Simulation summary

rSCAN gives In7N3Sb4 (R3) (at p = 2 GPa) a DOS within ~0.4 eV of EF of 0.200 states/eV per atom.
r²SCAN gives Mg2HfO4 (C2/m) a lattice parameter a of 10.98 angstrom, a b lattice parameter of 3.302 angstrom, a cell parameter along the c axis of 5.133 angstrom, a mass density of 5.416 g/cc, a mean nearest-neighbour (NN) spacing of 1.979 angstrom and an angle β between the conventional lattice vectors a and c of 106.4 degrees.
LDA predicts that AgCuTlInTe4 (I-4) has a C44 of 23.62 GPa, a ν_VRH of 0.349, a polycrystalline P-wave velocity of 3.280 km s⁻¹, a polycrystalline shear wave velocity of 1.579 km s⁻¹ and a Debye temperature (elastic) of 167.6 K.
GGA-PBEsol gives Gd2Rh6BC (Fm-3m) a volume per atom of 14 Å^3/atom.
MACE-MPA-0 (machine-learned potential) predicts that Gd2Co2SiGe5 (Amm2) has a volume per atom of 18 Å^3/atom.
r²SCAN gives AuGaO2 (R-3m) (at p = 10 GPa) a volume per atom of 11 Å^3/atom.
MACE-MPA-0 (machine-learned potential) predicts that Y6InBiO2 (Fm-3m) has an incompressibility of 58 GPa.
r²SCAN predicts that Ga4NP2As (R3m) (remark: without LO-TO splitting) has a highest Γ-point phonon frequency of 591 cm⁻¹.
r²SCAN gives TiPtNiZn (I-4m2) a mean Fermi velocity ⟨vF⟩ of 1.952 10⁵ m/s.
r2SCAN+SOC gives Rb2ThPbS4 (P2/m) a formation enthalpy of -1.6 eV/atom.
PET-MAD-S 1.6 (machine-learned potential) predicts that ZnHg3Te4 (P-43m) has a formation enthalpy of -0.3 eV/atom.
PET-MAD-S 1.6 (machine-learned potential) predicts that zincblende LuN has an average lattice thermal conductivity at room temperature of 69.41 W/m·K and an orientation-averaged phonon thermal conductivity at room temperature for isotopically pure material of 69.46 W/m·K.